Task: estimate the GGA-PBE result for IrNiPtCu₃ [P3m1] ((2,2) superlattice) (remark: doubtful).
Answer: DOS within ~0.4 eV of E_F 0.916 states/eV per atom and highest spin moment of any atom 0.635 μB

Q: What does WC give for Hg₂TeSe [P3m1] ((4,4) superlattice)?
A: The computed E_g is 0.0 eV.

Task: estimate the GGA-PBEsol result for In₂AlAs₃ [P3m1].
Answer: enthalpy of formation -0.3 eV atom⁻¹

Task: estimate the MACE-MPA-0 (machine-learned potential) result for KLaTiRuO₆ [P4mm] ((1,1) superlattice).
Answer: enthalpy of formation -2.5 eV atom⁻¹